{"compound": "BeAg2SiSe4", "space_group": "I-4, No. 82", "method": "r²SCANh", "calculated largest gap near EF [eV]": 2.561, "calculated E_LUMO − E_HOMO [eV]": 2.561}
{"compound": "Ta5VSn2", "space_group": "P-4m2, No. 115", "system": "Hf_V center, 1 in 4", "method": "r²SCAN+SOC", "near-Fermi-level density of states (DOS, window half-width ≈ 0.4 eV) [states/eV per atom]": 0.985}
{"compound": "Nb4V2C3", "system": "(10-10) film, about 9 Å thick ({11-20} on the underlying hexagonal axes)", "method": "vdW-DF", "near-Fermi-level density of states (DOS, window half-width ≈ 0.2 eV) [states/eV per atom]": 0.682}
{"compound": "Ba3W2O9", "space_group": "R-3c, No. 167", "method": "RS-DDH", "calculated largest gap near EF [eV]": 5.970, "calculated E_LUMO − E_HOMO [eV]": 5.970}
{"compound": "TaNi3", "space_group": "Pm-3n, No. 223", "method": "optPBE-vdW", "near-Fermi-level density of states (DOS, window half-width ≈ 0.4 eV) [states/eV per atom]": 0.841}
{"compound": "Ti3Co3Pt2Al2", "space_group": "C2/m, No. 12", "method": "r2SCAN", "lattice parameter a [angstrom]": 12.89, "lattice constant b [angstrom]": 4.229, "unit cell dimension c [angstrom]": 5.289, "D_calc [g/cm^3]": 9.174, "mean distance to the closest neighbouring atom [angstrom]": 2.573, "angle between the a and c axes of the conventional cell [deg]": 106.3}
{"compound": "Y3Al", "space_group": "Pm-3m, No. 221", "system": "(311) face, 8.5 Å film", "method": "optPBE-vdW", "calculated energy band gap [eV]": 0.00}
{"compound": "Ca2Ir2Ni", "space_group": "Immm", "system": "(100) surface, 6.5 Å film", "method": "v2-sregTM", "remark": "doubtful", "near-Fermi-level density of states (DOS, window half-width ≈ 0.2 eV) [states/eV per atom]": 0.981}
{"compound": "Ba2LaRuO6", "space_group": "R-3, No. 148", "system": "Se_Ru center, 1 in 4", "method": "r2SCAN", "remark": "not the ground state; doubtful", "calculated largest gap near EF [eV]": 0.794}
{"compound": "Ba9BiAs2O3", "space_group": "P-3m1, No. 164", "method": "r2SCAN", "volume per atom [Å^3/atom]": 30.6}
{"compound": "TiNb2WC2", "space_group": "Pm, No. 6", "method": "r²SCAN+D3(BJ)", "near-Fermi-level density of states (DOS, window half-width ≈ 0.4 eV) [states/eV per atom]": 0.451}
{"compound": "YSc2Al", "space_group": "P4mm, No. 99", "method": "PBEsol", "near-Fermi-level density of states (DOS, window half-width ≈ 0.4 eV) [states/eV per atom]": 1.181}